Sr3O2S in P-3m1 / DFT-PBEsol / lowest optical phonon at the zone centre (negative if imaginary) 84.73 cm⁻¹ / mean electronic relative permittivity 4.461 / long-wavelength refractive index (mean over directions) 2.112 / birefringence (extraordinary less ordinary index) -0.022
cubic WS3 in Pm-3m, cubic / DFT (LDA) (remark: doubtful) / lowest optical phonon at the zone centre (negative if imaginary) 61.98 cm⁻¹
tetragonal Al2PAs in P-4m2, tetragonal, +1.5% shear strain between [100] and [001] / DFT-PBE / lowest optical phonon at the zone centre (negative if imaginary) 121.0 cm⁻¹ / mean electronic relative permittivity 8.803 / long-wavelength refractive index (mean over directions) 2.967
orthorhombic Al3P2As in Pmm2, orthorhombic, +1.2% shear strain between [001] and [100] / GFN1-xTB (tight binding) / lowest optical phonon at the zone centre (negative if imaginary) 63.22 cm⁻¹
cubic RuSi in P213, cubic, on the lattice of CoSi / PET-MAD-S 1.6 (machine-learned potential) / lowest optical phonon at the zone centre (negative if imaginary) 210.1 cm⁻¹
monoclinic SnSiO4 in P2, monoclinic / MACE-MPA-0+D3(BJ) (machine-learned potential) / lowest optical phonon at the zone centre (negative if imaginary) 59.42 cm⁻¹
tetragonal KGaF4 in I-4m2, tetragonal / PET-MAD-S 1.6 (machine-learned potential) / lowest optical phonon at the zone centre (negative if imaginary) -37.39 cm⁻¹
cubic TaRuZn2 in Fm-3m, cubic / DFT-PBE / lowest optical phonon at the zone centre (negative if imaginary) 102.4 cm⁻¹